First-principles data

Q: What does HSE06 give for Pca2₁ ZrO2 with 6.25% Sc on cation sites and 3.12% Cl on anion sites (stress-free, one quasi-random Zr30Sc2O62Cl2 cell, single domain, axis 1 the long one and 3 along the polarization as counted from fluorite) (remark: not checked against measurements)?
A: The elastic stiffness C44 is 83 GPa, the elastic stiffness C55 is 73 GPa and the elastic stiffness C66 is 110 GPa.

Q: What does r²SCAN+rVV10 give for Pca2₁ HfO2 with 3.12% Y on cation sites and 1.56% F on anion sites (stress-free, one quasi-random Hf31YO63F cell, single domain, axis 1 the long one and 3 along the polarization as counted from fluorite) (remark: not checked against measurements)?
A: The elastic stiffness C44 is 97 GPa, the elastic stiffness C55 is 97 GPa and the elastic stiffness C66 is 138 GPa.